trigonal TiP2O6F2 (P-3m1, No. 164) | DD-RSH-CAM | calculated band gap 6.7 eV